DFT results

orthorhombic Al5Cu3Sc2 (space group Cmc2_1) by r²SCAN -> net magnetization 0.00 μB/atom
Ag2CdSnSeS3 (space group Cm) by DD-r²SCANH with spin-orbit coupling -> bandgap difference (lowest direct − fundamental, DD-r2SCANH) 0.00 eV
monoclinic SnLiF3 (space group P2_1/c) by r²SCAN+rVV10 -> net magnetization 0.00 μB/atom
monoclinic YKP4O12 (space group C2/c) by r²SCAN+rVV10 -> net magnetization 0.00 μB/atom
triclinic ordered SrHf0.75Ti0.25O3 (space group P-1) by PBE0 -> volume per atom 13.2 Å³/atom
clathrate-I Au3Ba4Si20(211) slab by r²SCAN -> specific surface energy 0.94 J/m²
hexagonal Pt3Mg2O8 (space group P6_3mc) by r²SCAN -> compression modulus 145 GPa
tetragonal BiPbO2Br (space group I4mm) by r²SCAN -> calculated bandgap 2.23 eV; vs experiment: BiPbO2Br (I4/mmm): band gap 2.47 eV
cubic In3Se4 (space group Fd-3m) by r²SCAN -> shear modulus 11 GPa, E-modulus 31 GPa
tetragonal ordered HgSn0.5Si0.5P2 (space group I-4) by HSE06 -> a-axis lattice thermal conductivity at 300 K (BTE, HSE06) 2.73 W/(m·K), lattice thermal conductivity along the b axis at 300 K from the Boltzmann transport equation with HSE06 2.73 W/(m·K), c-axis lattice thermal conductivity at 300 K from the Boltzmann transport equation with HSE06 2.52 W/(m·K), phonon MFP at 50% of cumulative κL at 300 K from the HSE06 Boltzmann transport equation 117.5 nm, direction-averaged LTC in the isotopically pure limit at 300 K (phonon BTE at the HSE06 level) 2.69 W/(m·K), fractional four-phonon scattering rate Γ4/Γ_tot of heat-carrying phonons at 300 K from the HSE06 Boltzmann transport equation (BTE) 24.5 %
tetragonal Pt2NiTa (space group I4/mmm) by r²SCAN -> transport spin polarization (negative if minority spins dominate) 0.00 %, lowest Drude plasma frequency in any crystal direction 4.39 eV, maximum plasma frequency over all directions 4.91 eV, ρ0λ 13.2 10⁻¹⁶ Ω m², ρλ figure of merit along the optimum axis 11.1 10⁻¹⁶ Ω m², resistivity–mean free path product along the least favorable axis 14.6 10⁻¹⁶ Ω m²
cubic ordered In0.125Al0.875Sb (space group F-43m), temperature: 300, mass of: Sb, mass: 74.9 by Boltzmann equation in r²SCAN+rVV10, with Sb's mass set to 74.9 -> four-phonon contribution to the total scattering rate of heat-carrying phonons at 300 K with one element's mass modified (BTE, r2SCAN) 17.0 %, Λ50 at 300 K (phonon BTE, r2SCAN, mass of one element changed) 242.0 nm, κL along a at 300 K (BTE, r2SCAN, one element's mass modified) 27.78 W/(m·K), b-direction κph at 300 K from the Peierls–Boltzmann equation at the r²SCAN level, with one element assigned a different atomic mass 27.78 W/(m·K), c-axis lattice thermal conductivity at 300 K from the Boltzmann transport equation in r2SCAN with the atomic mass of one element altered 27.78 W/(m·K)
MgSn2O5 (space group Cmcm) by DD-RSH-CAM with spin-orbit coupling -> calculated bandgap 5.35 eV
cubic InSc3(100) slab (space group Pm-3m) by r²SCAN -> specific surface energy 1.25 J/m²
monoclinic Sr3Se2S (space group Cc), temperature: 300, grain: 20 by Boltzmann equation in PBEsol -> mean κL at 300 K (BTE, PBEsol) 2.36 W/(m·K), smallest principal value of the PBEsol BTE lattice thermal conductivity tensor at 300 K 2.19 W/(m·K), max/min anisotropy ratio of κ_lat at 300 K from Boltzmann transport calculations using the PBEsol functional 1.13, mean frequency-normalised phonon broadening at 300 K from Boltzmann transport with the PBEsol functional 2.05 %, directionally averaged κL at 300 K for 20 nm grains from the PBEsol phonon BTE 1.42 W/(m·K)
YSb3Se6 (space group P21/m), no spin by r²SCAN+rVV10 -> volume per atom 28.6 Å³/atom
trigonal ordered Ba0.5Sr0.5V2N4 (space group P-31m) by r²SCAN -> LTC in the direction of easiest heat flow at 300 K from the phonon Boltzmann equation at the r2SCAN level 7.04 W/(m·K)
HgPd4Te3 (space group Imm2) by r²SCAN -> ρ 9.87 g/cc, formation energy with respect to competing phases 26 meV per atom, energy of cohesion 3.29 eV per atom, density of states at the Fermi level 0.54 per eV per atom
Mg2VO3 (space group P-3m1), temperature: 300, mass of: V, mass: 24.3 by Boltzmann equation in the hybrid HSE06, with V's mass set to 24.3 (remark: without scattering by spins) -> κL along b at 300 K (BTE, HSE06, one element's mass modified) 39.05 W/(m·K), κph parallel to c at 300 K from the Peierls–Boltzmann equation at the HSE06 level, with one element assigned a different mass 40.82 W/(m·K)
Hf3TiN4 (space group R-3m) by r²SCAN -> ρ 11.95 g/cc, formation energy with respect to competing phases 43 meV per atom, energy of cohesion 7.25 eV per atom, density of states at the Fermi level 0.32 per eV per atom
rhombohedral Ca4Se3 (space group R-3m), start: PBEsol by G₀W₀@PBEsol -> quasiparticle residue ZF at the Fermi surface in G₀W₀ starting from PBEsol 0.615, band narrowing at EF from PBEsol to G0W0 -30 %, G0W0 occupied bandwidth (PBEsol starting point) 2.10 eV
monoclinic Cu3O2H2F4 (space group P2_1/c) by r²SCAN+U+rVV10 -> shear modulus 34 GPa, E-modulus 88 GPa
Y4Al2O (space group I4/mmm) by PBEsol -> bulk resistivity at room temperature 87.9 μΩ·cm
monoclinic WLa2SrO7 (space group P2_1/c) by r²SCAN -> ΔEf -3.28 eV per atom